## SrMg2Pd (Cmcm, orthorhombic), r2SCAN structure, axes a < c < b
HSE06 + Boltzmann transport with a constant mean free path results
remark: the same calculation in r2SCAN missed its lab check; a component's sign depends on the scattering that is assumed; so anisotropic that a polycrystal's value can lie far from the mean
ordinary RH at 295 K (H ∥ a, low-field limit, negative if electron-like): -1.60 ×10⁻¹⁰ m³/C
weak-field ordinary Hall coefficient at 295 K with the magnetic field along the b axis: -3.52 ×10⁻¹⁰ m³/C
low-field ordinary Hall coeff. (295 K, B ∥ c, n-type negative): -0.169 ×10⁻¹⁰ m³/C
295 K ordinary Hall coeff. (low field, avg. over directions, − for electrons, + for holes): -1.76 ×10⁻¹⁰ m³/C

## CaCu5-type LaCu5, r2SCAN structure
LAK + Boltzmann transport with a constant relaxation time results
remark: the same calculation in r2SCAN missed its lab check on Hall coefficients for a constant mean free path; a component's sign depends on the scattering that is assumed; so anisotropic that a polycrystal's value can lie far from the mean
ordinary RH at 295 K (H ∥ a, low-field limit, negative if electron-like): 0.459 ×10⁻¹⁰ m³/C
low-field ordinary Hall coeff. (295 K, B ∥ c, n-type negative): -10.1 ×10⁻¹⁰ m³/C
295 K ordinary Hall coeff. (low field, avg. over directions, − for electrons, + for holes): -3.05 ×10⁻¹⁰ m³/C

## Ta3Ge (I-4), r2SCAN structure
PBEsol + Boltzmann transport with a constant relaxation time results
remark: the same calculation in r2SCAN missed its lab check on Hall coefficients for a constant mean free path
ordinary RH at 295 K (H ∥ a, low-field limit, negative if electron-like): 4.77 ×10⁻¹⁰ m³/C
low-field ordinary Hall coeff. (295 K, B ∥ c, n-type negative): 17.2 ×10⁻¹⁰ m³/C
295 K ordinary Hall coeff. (low field, avg. over directions, − for electrons, + for holes): 8.93 ×10⁻¹⁰ m³/C

## B2 HfRu, r2SCAN structure
r2SCAN + Boltzmann transport with a constant mean free path results
remark: this method missed its lab check
normal Hall coefficient at 295 K (low field, negative for n-type conduction): 4.21 ×10⁻¹⁰ m³/C